Formula; System; Functional; Remark; Zinc-67 quadrupolar coupling C_Q [MHz]
a-InGaZnO₄ model prepared by cooling at 3 K/ps; "Zn atom (bonded to 4 O; 3.48 Å from the defect) at an O vacancy holding two H (charge 0; as two H on metals; the missing O was bonded to 2 In and 1 Ga; nearest metals Ga at 1.9 Å, In at 2.0 Å, In at 2.5 Å, Zn at 3.1 Å and Ga at 3.4 Å)"; HSE06 on r2SCAN geometries; "such values missed their lab check; a learned potential made the glass; the sign means little, as η is near 1"; -21.5